First-principles data

At the DFT-PBEsol level, Mn3Ir3Co3PbSi2 in Imm2 (remark: doubtful: the cell and its end members may not have kept one structure) shows an excess enthalpy over a mechanical mixture of F-43m MnIrCoPb and F-43m MnIrCoSi of 3.787 meV per atom.